Computed values

Formula & Space group & System & Functional & Remark & Result \\
\hline
InGaAs2 & - & recoiling Ga atom, CuAu-ordered zinc blende structure, bonded to 4 As, 144-atom cell at 0 K, kicked along [-0.61 -1 0.69], 12° from pointing at a bonded neighbour, on a line that passes 0.5 Å from the As atom 2.4 Å ahead, one trajectory after a recoil of 15.7 eV & r2SCAN molecular dynamics & - & instantaneous KE of the primary recoil (t = 6.45 fs) 14.54 eV; instantaneous KE of the primary recoil (t = 8.22 fs) 13.60 eV; instantaneous KE of the primary recoil (t = 11.99 fs) 10.31 eV; instantaneous KE of the primary recoil (t = 19.53 fs) 2.59 eV; instantaneous KE of the primary recoil (t = 27.42 fs) 1.51 eV; instantaneous KE of the primary recoil (t = 38.16 fs) 1.50 eV \\
Sb2Te3 & - & recoiling Te atom, tetradymite structure, bonded to 3 Sb, 140-atom cell at 0 K, at r2SCAN+rVV10's lattice, kicked along [0.68 -1 0.32 0.05], 28° from pointing at a bonded neighbour, on a line that passes 1.2 Å from the Te atom 4.1 Å ahead, one trajectory after a recoil of 18.8 eV & r2SCAN molecular dynamics & - & instantaneous KE of the primary recoil (t = 7.22 fs) 18.45 eV; instantaneous KE of the primary recoil (t = 11.5 fs) 17.73 eV; instantaneous KE of the primary recoil (t = 15.88 fs) 16.37 eV; instantaneous KE of the primary recoil (t = 22.91 fs) 12.74 eV; instantaneous KE of the primary recoil (t = 37.41 fs) 7.68 eV; instantaneous KE of the primary recoil (t = 54.47 fs) 5.35 eV \\
MoS2 & - & recoiling Mo atom, 2H polytype, bonded to 6 S, 150-atom cell at 0 K, at r2SCAN+rVV10's lattice, kicked along [-1 0.52 0.48 0.11], 36° from pointing at a bonded neighbour, on a line that passes 0.9 Å from the Mo atom 3.0 Å ahead, one trajectory after a recoil of 32.6 eV & r2SCAN molecular dynamics & - & instantaneous KE of the primary recoil (t = 69.84 fs) 0.96 eV; instantaneous KE of the primary recoil (t = 102.45 fs) 0.49 eV; instantaneous KE of the primary recoil (t = 152.5 fs) 1.47 eV; instantaneous KE of the primary recoil (t = 226.63 fs) 0.37 eV; instantaneous KE of the primary recoil (t = 340.13 fs) 0.22 eV; instantaneous KE of the primary recoil (t = 510.38 fs) 0.06 eV \\
aluminum nitride (AlN) & P63mc, No. 186 & PKA on the Al sublattice, wurtzite, coordinated by 4 N, 192-atom supercell at 0 K, recoil direction about 3° from [0001] and 3° from the direction to a bonded neighbor, impact parameter 0.1 Å with the N atom 1.9 Å ahead, single trajectory at a recoil energy of 106 eV & r2SCAN molecular dynamics & - & instantaneous KE of the primary recoil (t = 35.84 fs) 0.24 eV; instantaneous KE of the primary recoil (t = 53.49 fs) 0.18 eV; instantaneous KE of the primary recoil (t = 81.05 fs) 0.40 eV; instantaneous KE of the primary recoil (t = 120.6 fs) 2.26 eV; instantaneous KE of the primary recoil (t = 181.21 fs) 0.73 eV; instantaneous KE of the primary recoil (t = 270.32 fs) 0.12 eV \\
aluminum arsenide (AlAs) & F-43m, No. 216 & PKA on the As sublattice, single 13.1 eV recoil event, 4 Al nearest neighbours, 144-atom supercell at 0 K, initial velocity ~3° from [100] and 52° from the vector to one of those neighbours, aimed to miss the Al atom 4.3 Å ahead by 1.9 Å & r2SCAN molecular dynamics & - & instantaneous KE of the primary recoil (t = 62.31 fs) 3.12 eV; instantaneous KE of the primary recoil (t = 89.66 fs) 0.88 eV; instantaneous KE of the primary recoil (t = 133.49 fs) 0.04 eV; instantaneous KE of the primary recoil (t = 201.67 fs) 0.02 eV; instantaneous KE of the primary recoil (t = 303.93 fs) 0.19 eV \\
IGZO (InGaZnO4) & - & PKA on the O sublattice, layered, Ga/Zn-ordered structure, axes b < a < c, bonded to 3 In and 1 Zn, 182-atom cell at 0 K, kicked along [0.54 -0.85 1], 38° from pointing at a bonded neighbour, on a line that passes 0.7 Å from the O atom 4.7 Å ahead, one trajectory after a recoil of 18.8 eV & r2SCAN molecular dynamics & may be off, as a trajectory didn't conserve energy well & instantaneous KE of the primary recoil (t = 2.99 fs) 17.25 eV; instantaneous KE of the primary recoil (t = 3.74 fs) 16.34 eV; instantaneous KE of the primary recoil (t = 6.04 fs) 12.54 eV; instantaneous KE of the primary recoil (t = 8.54 fs) 9.40 eV; instantaneous KE of the primary recoil (t = 12.49 fs) 9.27 eV; instantaneous KE of the primary recoil (t = 18.91 fs) 7.27 eV \\